Calculations on the H_{i}–H_{i} pair in cubic Y2O3 [#206] (charge -1, spin 1/2, about C3 symmetry, nucleus: H with 6 O at 2.40 to 2.54 Å and 4 Y at 2.45 to 2.49 Å, part of the defect and with the most spin) with HSE06 hybrid DFT (remark: this charge is never the stable one) yield an isotropic ¹H hyperfine coupling a of 1139 MHz, an axial ¹H hyperfine coupling b (A∥ = a + 2b) of 0.92 MHz, a net spin on the atom (in its Voronoi cell) of 0.627 electrons and a net s spin on the atom (in its PAW sphere) of 0.304 electrons.
With PBEsol on HSE06 geometries, we obtain for the H_{i}–H_{i} pair in quartz-type GeO2 (charge +1, spin 1/2, about C1 symmetry, nucleus: H with 1 O at 0.98 Å, part of the defect, 2.47 Å from the atom with the most spin) (remark: this charge is never the stable one) an isotropic ¹H hyperfine coupling a of -1.93 MHz, an axial ¹H hyperfine coupling b (A∥ = a + 2b) of 2.92 MHz and a net spin on the atom (in its Voronoi cell) of 0.004 electrons.